Within r2SCAN ΔSCF on r2SCAN+rVV10 geometries, an N atom (bonded to 2 C and Si, and to Si of the surface; N-C 1.49 to 1.51 Å, N-Si 2.13 Å, N-surface Si 1.81 Å) of intact adsorbed SiH2(NEt2)2 on pristine β-Si3N4(0001) (0.67 nm⁻² coverage) (remark: its lab check passed, but had no case like this; the surface is metastable, as it has a lower form; partly dissociated, with a bond stretched by over 18%; at best metastable, as a reacted form is lower) is found to have a N 1s BE (vs. E_vac of the adsorbate-free surface, one-point calibration to experiment) of 404.67 eV, a N 1s binding energy shift relative to the substrate peak of 2.04 eV, an initial-state N 1s chemical shift referenced to the substrate signal of 1.88 eV and a N 1s final-state shift vs. the substrate line of 0.16 eV.

An N atom (bonded to 2 C and Ge; N-C 1.44 to 1.45 Å, N-Ge 1.82 Å; one of 2 alike) of intact adsorbed Ge(NMe2)4 on clean Cu(111) (1.14 nm⁻² coverage) was studied in PBEsol ΔSCF on r2SCAN+rVV10 geometries (remark: its lab check passed, but had no case like this; the hole is probably overscreened in this small cell), where its BE(N 1s) relative to the Fermi edge with single-line experimental calibration equals 399.44 eV.

An N atom (in C12H31MoN4; bonded to 2 C and Mo; accepting an H bond from O) of reacted Mo(NtBu)2(NMe2)2 (turned into C12H31MoN4 (with H from the slab, on O)) on a-Al2O3 functionalized with OH at 7.2 groups/nm² (0.45 nm⁻² coverage) was studied in HSE06 ΔSCF on r2SCAN+rVV10 geometries (remark: its lab check passed, but had no case like this; one small patch, and a learned potential made the glass; the surface is metastable, as it has a lower form; other products may be lower), where its N 1s BE (vs. E_vac of the adsorbate-free surface, one-point calibration to experiment) equals 403.43 eV.

Within HSE06 ΔSCF on r2SCAN+rVV10 geometries, an N atom (in C5H9N2, which has no bond to the surface; bonded to 3 C; one of 2 alike) of reacted 1,3-dimethylimidazol-2-ylidene (turned into C5H9N2 (with H from the slab, with no bond to the surface)) on amorphous SiO2 (OSiMe3: 2.1 nm⁻², OH: 2.1 nm⁻²) (0.69 nm⁻² coverage) (remark: its lab check passed, but had no case like this; one small patch, and a learned potential made the glass; the surface is metastable, as it has a lower form; other products may be lower) is found to have a N 1s BE (vs. E_vac of the adsorbate-free surface, one-point calibration to experiment) of 407.21 eV.

A surface N atom (bonded to 2 H and Al, and to B of the adsorbate; donating 2 H bonds to N; 0.1 Å above the adsorbate-free surface's top heavy atom) beside intact adsorbed BCl3 on AlN(10-10) with 1 ML of NH2 on Al and 1 ML of H on N (1 ML = one per top-layer atom of that element) (1.08 nm⁻² coverage) was studied in r2SCAN ΔSCF on r2SCAN+rVV10 geometries (remark: its lab check passed, but had no case like this), where its N 1s BE (vs. E_vac of the adsorbate-free surface, one-point calibration to experiment) equals 403.74 eV, its N 1s binding energy shift relative to the substrate peak equals 2.87 eV, its initial-state N 1s chemical shift referenced to the substrate signal equals 1.90 eV and its N 1s final-state shift vs. the substrate line equals 0.97 eV.

An N atom (in N2O; bonded to N and O) of reacted N2O (turned into CH3N2O (with CH3 from the slab, on Si)) on silicon (111) surface with one CH3 bonded to every outermost atom (0.87 nm⁻² coverage) was studied in PBEsol ΔSCF on r2SCAN+rVV10 geometries (remark: other products may be lower; less sure, as electrons probably drifted into a level that the hole pulls down), where its N 1s BE (vs. E_vac of the adsorbate-free surface, one-point calibration to experiment) equals 404.73 eV.

Within r2SCAN ΔSCF on r2SCAN+rVV10 geometries, an N atom (in C12H29N3Ta; bonded to 2 C and Ta; N-C 1.46 to 1.47 Å, N-Ta 2.02 Å) of the adsorbed product of the step O-H* + Ta(NtBu)(NEt2)3 → O-Ta(NtBu)(NEt2)2* + HNEt2 on hydroxylated monoclinic ZrO2(-111), with 4.5 bridging OH per nm² (coverage 0.75 per nm²) (remark: its lab check passed, but had no case like this; the product may have lower forms) is found to have a N 1s BE (vs. E_vac of the adsorbate-free surface, one-point calibration to experiment) of 402.30 eV.

A surface N atom (bonded to 2 H, and to O of the adsorbate; accepting an H bond from N, donating an H bond to N; 0.5 Å above the adsorbate-free surface's top heavy atom) beside reacted atomic O (turned into H2NO (with NH2 from the slab, on Ga)) on GaN(10-10) with 1 ML of NH2 on Ga and 1 ML of H on N (1 ML = one per top-layer atom of that element) (1.01 nm⁻² coverage) was studied in r2SCAN ΔSCF on r2SCAN+rVV10 geometries (remark: its lab check passed, but had no case like this; other products may be lower), where its N 1s BE (vs. E_vac of the adsorbate-free surface, one-point calibration to experiment) equals 404.24 eV, its N 1s binding energy shift relative to the substrate peak equals 3.17 eV, its initial-state N 1s chemical shift referenced to the substrate signal equals 1.35 eV and its N 1s final-state shift vs. the substrate line equals 1.82 eV.